{"compound": "Zn₂Mg₂S₃Te", "space_group": "P3m1, #156", "system": "at 4 gigapascals", "method": "r2SCAN meta-GGA", "cell volume per atom [Å³ per atom]": 22.0}